Compound; Symmetry; System; Method; Remark; Result
Sn_In + F near the interface of amorphous HfO2 on amorphous In2O3; -; distance from interface 1 into the amorphous In2O3: 3.0 Å; HISS; "one site in one model; a metastable level in HSE06; the same calculation in HSE06 missed its lab check"; (+1/0) charge transition level above the VBM of amorphous In2O3 1.37 eV
binding of Br⁻ to [Sr(H2O)9]²⁺ in water to give [SrBr(H2O)6]⁺ and 3 H2O; -; -; ωB97M-V/C-PCM//B3LYP-D4 with no outer waters; the same calculation in ωB97M-V/SMD missed its lab check; lg K for complex formation at 25 °C -1.4
Pbcn-phase Hf0.75Zr0.25O2 with Ga substituting 12.5% of the cations, compensated by O vacancies at 3.12% of O sites; -; zero stress, one Hf21Zr7Ga4O62 special quasirandom structure (SQS); r²SCAN+rVV10; not checked against measurements; "shortest lattice parameter of the pseudocubic cell 4.933 angstrom; length of the middle pseudocubic axis 5.162 angstrom; longest pseudocubic lattice constant 5.598 angstrom"
amorphous Nb2O5; -; reaction Nb-O + H2S → Nb-SH + H-O of one molecule with one Nb-O bond, lowest found in a search over such bonds; PBE0-D3(BJ) on r²SCAN+rVV10 geometries; "the same calculation in r2SCAN+rVV10 missed its lab check on reaction energies; a learned potential made the glass; the search is unsure in glasses with a metal; the attacked bond doesn't fully break"; product-state energy with the free molecule plus empty glass as the zero of energy (negative = more stable) -0.68 eV
pentatitanium trisilicide; P63/mcm; Y diffusion via vacancies, on the Ti sublattice, in a pair with one Ti vacancy; r2SCAN; not checked against measurements; binding energy of the solute–vacancy pair (positive values mean binding) 0.06 eV
Ti-substituted Pca2₁ HfO2, 6.25% of cation sites; -; (111) film with ε_xx = ε_yy = -2% in the film plane, one Hf30Ti2O64 SQS supercell, all polar units switched together via the tetragonal phase; LDA; "not checked against measurements; the band's highest image may be no saddle"; ΔE_sw (switching barrier) 66.2 meV per formula unit
the first transition state in the aqueous cleavage of the Si-F bond of Si(OH)3-F by OH⁻; -; "2 further explicit waters, etchant at 1 mol/L, associative path; at this point: Si-O forms and H transfer"; ωB97M-V/SMD//B3LYP-D4; -; "Wiberg bond order between the central Si and the leaving F 0.56; IAO partial charge of the central Si 1.95 e; IAO-derived partial atomic charge on the F being displaced -0.63 e; Wiberg index for the partially formed Si-O bond 0.17"
β-Ga2O3; C2/m; C on O's site next to Zr on Ga's site, charge -1, on the Ga site with 6 O at 1.94 to 2.08 Å and the O site with 4 Ga at 1.87 to 2.08 Å; r2SCAN; -; "net atomic charge from Bader analysis for one O atom 2.2 Å from the center of the defect -1.32 e; net atomic charge from Bader analysis for one Ga atom 2.3 Å from the center of the defect 1.81 e; net atomic charge from Bader analysis for one O atom 2.3 Å from the center of the defect -1.34 e; net atomic charge from Bader analysis for one Ga atom 2.4 Å from the center of the defect 1.77 e; net atomic charge from Bader analysis for one O atom 2.4 Å from the center of the defect -1.32 e; net atomic charge from Bader analysis for one O atom 2.6 Å from the center of the defect -1.33 e"